First-principles data

the gas-phase oxidative addition MoHCp(CO)2 + SiH2Cl2 → MoH(SiH2Cl)CpCl(CO)2 / transition-state theory with Eckart tunneling on r²SCAN-D4//ωB97X-D3(BJ) (remark: the same calculation in ωB97M-V missed its lab check on rates; overstated, as the saddle lies below the reactants; may be far slower at low pressure) / log₁₀ of the rate coefficient in cm³ molecule⁻¹ s⁻¹ at 100 °C in the high-pressure limit -9.7 / log₁₀ of the rate coefficient in cm³ molecule⁻¹ s⁻¹ at 200 °C in the high-pressure limit -10.5 / log₁₀ of the rate coefficient in cm³ molecule⁻¹ s⁻¹ at 300 °C in the high-pressure limit -11.4 / log₁₀ of the rate coefficient in cm³ molecule⁻¹ s⁻¹ at 400 °C in the high-pressure limit -12.0